First-principles data

We ran r²SCAN+rVV10 on La₅Si₂Sb₂ [Cmce, No. 64] and found that its net magnetization is 0.23 μ_B/atom.
We ran r²SCAN on Ba3EuF10 [P-1] and found that its net magnetization is 0.36 μ_B/atom.
When RuTe₂O₆ [P2₁/c, No. 14] is calculated with r²SCAN, the net magnetization is 0.00 μ_B/atom.
When AmCuCs₂Cl₆ [Fm3̄m, No. 225] is calculated with r²SCAN+rVV10, the net magnetization is 0.60 μ_B/atom.
When calcium ferrate(IV) [Imma, No. 74] is calculated with r²SCAN+U, the net magnetization is 0.80 μ_B/atom.
We ran r²SCAN on FeMn₃P₂ [Pmc2₁, No. 26] and found that its net magnetization is 0.00 μ_B/atom.
We ran r²SCAN+U on TlNiS₂O₈ [C2/m, No. 12] and found that its net magnetization is 0.08 μ_B/atom.
We ran r²SCAN+U+rVV10 on MnAg₂CaBr₆ [R3̄, No. 148] and found that its net magnetization is 0.00 μ_B/atom.
When Tl2PuGeTe4 [P2/m] is calculated with r²SCAN+rVV10, the net magnetization is 0.00 μ_B/atom.
We ran r²SCAN+rVV10 on Ba₄Se [Pm3̄m, No. 221] and found that its net magnetization is 0.00 μ_B/atom.
When Hf4FeNiP2 [Pm] is calculated with r²SCAN, the net magnetization is 0.00 μ_B/atom.
We ran r²SCAN on Pt₇Rh₃ [C2/m, No. 12] and found that its net magnetization is 0.56 μ_B/atom.